DFT results

| Formula | Symmetry | System | Theory | Remark | net magnetic moment of the simulation cell (spin only) [μ_B] | Largest on-site spin moment [μ_B] |
|---|---|---|---|---|---|---|
| iodine monochloride (ICl) | Cm | S at the Cl position (2-fold site), sublattice concentration 1/16 | DFT (r2SCAN) | - | 1 | 0.416 |
| mercury selenide (HgSe) | P42/mnm | Cu at the Hg position, sublattice concentration 1/16 | hybrid DFT (HSE06) | doubtful | 0.250 | 0.064 |